Compound & Symmetry & System & Theory & Static frequency of the softest supercell mode at 300 K from SCPH with an MLIP [1/cm] & Static-limit frequency of the lowest-lying mode that doubles the unit cell, from SCPH at 300 K with a machine-learned force field [1/cm] & σ^A (300 K, SCPH, MLIP, incl. zero-point motion) & Vibrational free energy F_vib at T = 300 K (SCPH, ML potential) [meV per atom] & Dynamical stabilization temperature (SCPH, machine-learned potential) [K] & Anharmonicity score at 300 K for classical nuclei from SCPH with an ML potential \\
\hline
Ca3BN3 & P4/mmm & temperature: 300 & PET-MAD, anharmonic (SCPH), on a structure that the potential relaxed and DFT didn't & 38 & 38 & 0.22 & 46.5 & 0.0 & 0.20 \\